formula  space group  theory  volume-normalized absorption cross section of a small nanosphere in water (400–700 nm) [μm²/μm³]  volume-normalized absorption cross section of a small nanosphere in water (700–1350 nm) [μm²/μm³]
rhombohedral Y₈Ga₃Te₄Se  R-3m  r²SCAN+rVV10  17  10